DFT results

[r2SCAN] PbSiO₃ (No. 33): crystal density = 5.86 g/cm^3, cohesive energy Ec = 5.55 eV per atom [expt.: PbSiO3 (P2/c): density 6.49 g/cm³ (crystalline)]
[r2SCAN] hexagonal Mn₅Si₃: crystal density = 5.89 g/cm^3, cohesive energy Ec = 4.15 eV per atom, density of states at the Fermi energy = 0.35 per eV per atom [expt.: density 6.024 g/cm³ (Mn5Si3 type)]
[r2SCAN] Th₃PaO₈ (No. 123): crystal density = 10.12 g/cm^3, formation energy with respect to competing phases = 10 meV atom⁻¹, cohesive energy Ec = 8.00 eV per atom, density of states at the Fermi energy = 0.12 per eV per atom
[r2SCAN+rVV10] Hg₃SCl₂ (No. 2): crystal density = 7.45 g/cm^3, formation energy with respect to competing phases = 24 meV atom⁻¹, cohesive energy Ec = 1.87 eV per atom
[r2SCAN] K₃La₂Ta₃O₁₂ (No. 1): crystal density = 6.42 g/cm^3, cohesive energy Ec = 6.50 eV per atom
[r2SCAN] ThAu₂Ge₂ (No. 12): crystal density = 12.33 g/cm^3, formation energy with respect to competing phases = 41 meV atom⁻¹, cohesive energy Ec = 4.61 eV per atom, density of states at the Fermi energy = 0.23 per eV per atom
[PBE] MnIr₂ (No. 62): crystal density = 17.81 g/cm^3, formation energy with respect to competing phases = 41 meV atom⁻¹, cohesive energy Ec = 6.37 eV per atom, density of states at the Fermi energy = 0.80 per eV per atom
[r2SCAN] Rb₂PdI₅ (No. 65): crystal density = 4.33 g/cm^3, formation energy with respect to competing phases = 11 meV atom⁻¹, cohesive energy Ec = 2.46 eV per atom
[r2SCAN] Pb₂HgF₆ (No. 189): crystal density = 9.33 g/cm^3, formation energy with respect to competing phases = 15 meV atom⁻¹, cohesive energy Ec = 3.49 eV per atom
[r2SCAN] Cs₂AgGaF₆ (No. 166): crystal density = 5.14 g/cm^3, formation energy with respect to competing phases = 8 meV atom⁻¹, cohesive energy Ec = 3.93 eV per atom
[PBE] Mn2GaC MAX phase (P63/mmc): crystal density = 7.17 g/cm^3, formation energy with respect to competing phases = -31 meV atom⁻¹, cohesive energy Ec = 4.71 eV per atom, density of states at the Fermi energy = 0.59 per eV per atom [expt.: density 6.96 g/cm³ (theoretical density from lattice parameters)]
[r2SCAN] Y2C2Te (C2/m): crystal density = 5.49 g/cm^3, formation energy with respect to competing phases = -49 meV atom⁻¹, density of states at the Fermi energy = 0.36 per eV per atom
[r2SCAN] Y₃Zr₇Si₈ (No. 1): crystal density = 5.27 g/cm^3, formation energy with respect to competing phases = 7 meV atom⁻¹, cohesive energy Ec = 5.91 eV per atom, density of states at the Fermi energy = 0.61 per eV per atom
[r2SCAN+rVV10] CsCaCl₃ (No. 63): crystal density = 3.06 g/cm^3, formation energy with respect to competing phases = 29 meV atom⁻¹, cohesive energy Ec = 4.05 eV per atom [expt.: CsCaCl3 (Pm-3m): density 2.9 g/cm³]
[r2SCAN] BaFeO2 (P4/mmm): crystal density = 5.99 g/cm^3, formation energy with respect to competing phases = 92 meV atom⁻¹, cohesive energy Ec = 5.23 eV per atom, density of states at the Fermi energy = 0.02 per eV per atom
[PBE] V₃B₄ (No. 71): crystal density = 5.45 g/cm^3, formation energy with respect to competing phases = -4 meV atom⁻¹, cohesive energy Ec = 6.71 eV per atom, density of states at the Fermi energy = 0.42 per eV per atom [expt.: density 5.427 g/cm³ (X-ray density)]
[r2SCAN+rVV10] Ag₂Au₄S₃ (No. 164): crystal density = 8.24 g/cm^3, formation energy with respect to competing phases = 73 meV atom⁻¹, cohesive energy Ec = 3.45 eV per atom
[PBE] BaI₈ (No. 10): crystal density = 1.11 g/cm^3, cohesive energy Ec = 1.95 eV per atom
[r2SCAN] Gd₁₂Ru₂Cu₃Ag₂ (No. 44): crystal density = 8.45 g/cm^3, formation energy with respect to competing phases = 63 meV atom⁻¹, cohesive energy Ec = 4.27 eV per atom, density of states at the Fermi energy = 0.83 per eV per atom
[r2SCAN] Ba₂CrRuO₆ (No. 166): crystal density = 6.57 g/cm^3, formation energy with respect to competing phases = 12 meV atom⁻¹, cohesive energy Ec = 5.49 eV per atom
[r2SCAN] K₄MnO₃I₂ (No. 11): crystal density = 2.78 g/cm^3, formation energy with respect to competing phases = 21 meV atom⁻¹, cohesive energy Ec = 3.60 eV per atom
[PBE] SrMg₂FeH₈ (No. 164): crystal density = 2.89 g/cm^3, formation energy with respect to competing phases = -23 meV atom⁻¹, cohesive energy Ec = 2.69 eV per atom
[r2SCAN] CuV2O6 (P-1): crystal density = 3.93 g/cm^3, formation energy with respect to competing phases = -10 meV atom⁻¹, cohesive energy Ec = 5.49 eV per atom
[r2SCAN] Cs2WO4 (P-3m1): crystal density = 5.08 g/cm^3, formation energy with respect to competing phases = 15 meV atom⁻¹, cohesive energy Ec = 5.32 eV per atom